- Rb2KRhCl6 (P-3m1): PET-OMat-S+D3(BJ) (machine-learned potential) (remark: without LO-TO splitting) highest-frequency Γ mode without LO–TO splitting 303 cm-1
- Mg2CuAl (P63/mmc, no. 194): DFT-PBEsol (remark: without LO-TO splitting) highest-frequency Γ mode without LO–TO splitting 317 cm-1
- Sc3MnC3 (Cmcm, no. 63): DFT-PBEsol (remark: without LO-TO splitting) highest-frequency Γ mode without LO–TO splitting 816 cm-1
- SrCo2Ga2 (P4/nmm, no. 129): DFT-PBEsol (remark: without LO-TO splitting) highest-frequency Γ mode without LO–TO splitting 253 cm-1
- Nb6WRh (I4/mmm, no. 139): PET-OMAD-S (machine-learned potential) (remark: without LO-TO splitting) highest-frequency Γ mode without LO–TO splitting 221 cm-1
- Mo6Cr7 (R-3m): DFT-PBEsol (remark: without LO-TO splitting) highest-frequency Γ mode without LO–TO splitting 399 cm-1
- ordered Hf0.5Ti0.5As0.5P0.5 (P-3m1, no. 164): DFT-r2SCAN (remark: without LO-TO splitting) highest-frequency Γ mode without LO–TO splitting 391 cm-1
- MoMnFeGa (F-43m, no. 216): MACE-MPA-0 (machine-learned potential) (remark: without LO-TO splitting) highest-frequency Γ mode without LO–TO splitting 238 cm-1